Simulation summary

Task: estimate the G0W0@ωB97X-D3(BJ)//ωB97X-D3(BJ) result for gaseous Ga(hfac) (name: (hexafluoroacetylacetonato)gallium) (remark: not checked against measurements).
Answer: electron binding energy of occupied level 20, numbered downward from the highest with degenerate levels taken together 24.0 eV, electron binding energy of occupied level 21, numbered downward from the highest with degenerate levels taken together 24.9 eV, electron binding energy of occupied level 22, numbered downward from the highest with degenerate levels taken together 25.9 eV, electron binding energy of occupied level 23, numbered downward from the highest with degenerate levels taken together 26.5 eV, electron binding energy of occupied level 24, numbered downward from the highest with degenerate levels taken together 26.6 eV and electron binding energy of occupied level 25, numbered downward from the highest with degenerate levels taken together 32.9 eV